Computed values

Formula  Space group  Case  Theory  Remark  Result
Cd5MgSe4Te2  P3m1  uniaxial strain ∥ [11-20]: +1.6%, transverse dimensions constant  GGA-PBEsol  -  strain energy per atom 1.290 meV per atom; uniaxial stress (+ tensile, − compressive) 1.048 GPa
TaW2Al5  P4/mmm  -  r²SCAN  -  computed bandgap energy 0.00 eV
InGa3Al2N6  C222  -  r²SCAN  -  min. optical phonon freq. at Γ (imag. as negative) 150.4 cm^-1; mean high-frequency relative permittivity 5.298; directionally averaged long-wavelength refractive index 2.302
fcc argon  Fm-3m  -  GGA-PBEsol  doubtful  orientationally averaged effective hole mass (harmonic average) 3.574 m_e
InGa2Al3As6  R3  -  GGA-PBEsol  -  Debye temperature from elastic constants 326.8 K
BaTaCoO6  P312  -  GGA-PBEsol  -  heat of formation -2.14 eV/atom
CaScIn6  P4/mmm  -  vdW-DF-C09  doubtful: it includes the strain energy of another functional's geometry  heat of formation -0.37 eV/atom
ScAg2GaS4  C2  atomic ordering with C2 symmetry  PET-MAD-S 1.6 (machine-learned potential)  -  Hill-averaged shear modulus GH 12.53 GPa; Young's modulus (Voigt–Reuss–Hill average) 35.04 GPa; highest Γ-point phonon frequency of the simulation cell 377.6 cm^-1; energy relative to the I-4 ordering -1.361 meV per atom; Voigt-Reuss-Hill Poisson ratio ν_VRH 0.399; longitudinal sound speed in the polycrystalline material 4.221 km s⁻¹
Hf3Zr3PtSb2  P-62m  -  PET-MAD-S 1.6 (machine-learned potential)  -  Hill-averaged shear modulus GH 54.37 GPa; Young's modulus (Voigt–Reuss–Hill average) 140.8 GPa; single-crystal elastic constant C11 195.2 GPa; single-crystal elastic constant C12 80.42 GPa; single-crystal elastic constant C13 86.77 GPa; single-crystal elastic constant C33 141.2 GPa
MnPd2Ni6  C2/m  -  r²SCAN  -  magnetization M 0.96 μ_B/atom
Mo3SSe5  Cm  +0.75% biaxial strain in the (001) plane  HSE06+D3(BJ)  -  computed direct band gap 1.908 eV
Hg2SeS  P-4m2  -  HSE  doubtful: it includes the strain energy of another functional's geometry  heat of formation -0.25 eV/atom
K3MnSi2O7  P-1  -  PBE+U  -  maximum atom-resolved spin moment 3.860 μ_B
NbCuCo  P6_3/mmc  -  HSE  -  electronic DOS in a window of about ±0.2 eV centered on the Fermi energy 0.581 states/eV per atom
Ge2ZnO3  P2_1/m  same cell size and shape as Sn2ZnO3  HSE  -  computed bandgap energy 2.45 eV
CaNi2AlAs  I-4m2  -  HSE  -  computed bandgap energy 0.00 eV
Ir2PbGa2  P6_3/mmc  -  r²SCAN  -  average volume per atom 18.6 A^3/atom
WSi  P2_13  -  r²SCAN  -  electronic DOS in a window of about ±0.2 eV centered on the Fermi energy 0.543 states/eV per atom; Hill-averaged shear modulus GH 135.4 GPa; Young's modulus (Voigt–Reuss–Hill average) 343.8 GPa; single-crystal elastic constant C11 423.3 GPa; single-crystal elastic constant C12 161.6 GPa; single-crystal elastic constant C44 138.5 GPa
AuCuPS4  I-4  -  WC  -  electronic DOS in a window of about ±0.2 eV centered on the Fermi energy 0.539 states/eV per atom
CuHfN2  I4_1/amd  -  PET-MAD-S 1.6 (machine-learned potential)  without LO-TO splitting  highest-frequency Γ mode without LO–TO splitting 657 cm^-1
FeCo2Pd5  Cmmm  -  r²SCAN  -  average volume per atom 13.9 A^3/atom
Zr4N3  C2/m  -  r²SCAN  -  Debye temperature from elastic constants 553.9 K
lead sulphite  P2_1/m  -  TPSS  -  computed direct band gap 3.438 eV
TiGe  P4/mmm  -  r²SCAN  -  electronic DOS in a window of about ±0.2 eV centered on the Fermi energy 0.527 states/eV per atom; ⟨vF⟩ 4.584 10⁵ m/s